Computed values

LDA gives AbA BaB AbA BaB AbA-stacked 5-layer WSe2 (atomic planes listed from the bottom, A/B/C for anions and a/b/c for cations) (remark: not checked against measurements) a spacing between the facing atomic planes of layers 1 and 2 (from the bottom) of 3.067 Å, a spacing between the facing atomic planes of layers 2 and 3 (from the bottom) of 3.076 Å, a spacing between the facing atomic planes of layers 3 and 4 (from the bottom) of 3.076 Å and a spacing between the facing atomic planes of layers 4 and 5 (from the bottom) of 3.067 Å.

optB88-vdW predicts that SOCl2 adsorbed on a bare TiSi2 (C54) (001) slab (coverage 0.64 per nm², reacted: split into S (on Si and Ti), O (on Si and Ti) and 2 × Cl (on Ti), 1 S-O and 2 S-Cl bonds opened) (remark: not checked against measurements; the slab relaxes otherwise than in r2SCAN+rVV10; the thin slab distorts; the surface is metastable, as it has a lower form) has a reactive adsorption energy from the gas (negative if exothermic) of -9.83 eV.

HSE06 on r2SCAN geometries gives an O atom (bonded to 2 In and 2 Zn at 1.91 to 2.37 Å) in a-InGaZnO (In:Ga:Zn = 3:1:2) (defect-free, melt-quenched sample 2) (remark: such values missed their lab check; a learned potential made the glass) a quadrupole coupling C_Q of ¹⁷O of -2.55 MHz.

PBEsol on HSE06 geometries predicts that interstitial C (charge 0; 2.4 Å into the 4H-SiC from the interface at the C face (000-1) of 4H-SiC; nearest its centre are C at 0.0 Å, C at 1.4 Å and C at 1.5 Å) in a stack of SiO2 on the (0001) and (000-1) surfaces of 4H-SiC (remark: atoms' shifts narrowly missed their lab check; one small model of the interface) has an initial-state C 1s binding-energy shift caused by the defect (one atom 3.2 Å from the defect's centre) of 0.07 eV, an initial-state Si 2p binding-energy shift caused by the defect (one atom 3.3 Å from the defect's centre) of 0.02 eV and an initial-state C 1s binding-energy shift caused by the defect (one atom 3.4 Å from the defect's centre) of 0.03 eV.